Simulation summary

formula; space group; case; theory; remark; distance from Lu to its farthest first-shell neighbor [angstrom]
LuAlO3; R3c; +1.6% biaxial strain in the (0001) plane, other dimensions held; DFT (PBEsol); doubtful; 2.400